Calculated properties

DFT (PBEsol) gives a single Pt adatom on a 1.5% biaxially stretched Pt(111) surface a shortest distance to an Pt atom at the most stable adsorption site of 2.52 Å, a Δz from the clean surface's topmost atom, at the most stable binding site of 1.77 Å, a QTAIM (Bader) charge at the minimum-energy site of -0.05 e, a size of the adatom's Hirshfeld spin moment at its lowest-energy binding site of 0.00 μB and an E_hcp − E_fcc of 0.262 eV.